compound, symmetry, theory, shear modulus (Hill average) [GPa], Young's modulus (Hill average) [GPa], elastic constant C11 [GPa], elastic constant C12 [GPa], elastic constant C44 [GPa], Poisson's ratio (Hill average)
CsCl-type MgRh, Pm-3m, PET-MAD-S 1.6 (machine-learned potential), 69.23, 172.8, 190.6, 75.86, 78.50, 0.248